crystal & space group & case & method & remark & result \\
\hline
cubic hafnium mononitride (HfN) & Fm$\bar{3}$m & freestanding 1.35 nm (100) film, 6 atomic layers, 300 K, current along [011] & r2SCAN & not checked against measurements & ballistic electrical conductance per unit transverse length 15.7 G₀/nm; G$_{ballistic}$/A 0.899 ×10¹⁵ S/m²; ballistic conductance per unit area relative to bulk 0.779; conductivity normalised by its bulk value at the same constant τ 0.715 \\
orthorhombic zirconium disilicide (ZrSi$_{2}$) & Cmcm & freestanding 1.91 nm (110) film, 32 atomic layers, both faces Si-terminated and cut 0.37 Å above the next Si layer, 300 K, current along [1-10] & PBEsol on rescaled r2SCAN geometries & not checked against measurements & ballistic conductance per width G/W at -0.2 eV relative to the Fermi level 3.35 G₀/nm; ballistic conductance per width G/W at -0.1 eV relative to the Fermi level 4.16 G₀/nm; ballistic conductance per width G/W at +0.1 eV relative to the Fermi level 3.75 G₀/nm; ballistic conductance per width G/W at +0.2 eV relative to the Fermi level 4.11 G₀/nm \\
TaN & Fm-3m & free-standing 1.32 nm thick (100) film, 6 atomic layers, 300 K, current along [001] & PBEsol + non-self-consistent spin-orbit coupling on rescaled r2SCAN geometries & not checked against measurements & ballistic conductance per width G/W at -0.2 eV relative to the Fermi level 17.3 G₀/nm; ballistic conductance per width G/W at -0.1 eV relative to the Fermi level 16.9 G₀/nm; ballistic conductance per width G/W at +0.1 eV relative to the Fermi level 16.8 G₀/nm; ballistic conductance per width G/W at +0.2 eV relative to the Fermi level 16.7 G₀/nm \\
cubic cobalt monosilicide (CoSi) & P2$_{1}$3 & freestanding 1.1 nm (100) film, 20 atomic layers, both faces Co/Si-terminated and cut 0.87 Å above the next Co/Si layer, with 5.2 N atoms/nm² adsorbed in an ordered layer on the top face, 300 K, current along the less conductive in-plane <100> axis & RPBE on rescaled r2SCAN geometries & not checked against measurements; functionals differ widely on its moments & ballistic electrical conductance per unit transverse length 2.96 G₀/nm; G$_{ballistic}$/A 0.206 ×10¹⁵ S/m²; ballistic conductance per unit area relative to bulk 2.73; conductivity normalised by its bulk value at the same constant τ 2.22; G↑/(G↑ + G↓) in the ballistic limit (↑ = majority spin) 55 %; ballistic conductance normalized to the clean-film value in the same crystallographic direction 0.708 \\
W & Im-3m & free-standing 1.12 nm thick (110) film, 5 atomic layers, with 7 H atoms/nm² adsorbed in an ordered layer on the top face, 300 K, current along [1-1-1] & RPBE on rescaled r2SCAN geometries & not checked against measurements & ballistic conductance per width G/W at -0.2 eV relative to the Fermi level 13.1 G₀/nm; ballistic conductance per width G/W at -0.1 eV relative to the Fermi level 14.3 G₀/nm; ballistic conductance per width G/W at +0.1 eV relative to the Fermi level 15.8 G₀/nm; ballistic conductance per width G/W at +0.2 eV relative to the Fermi level 16.4 G₀/nm \\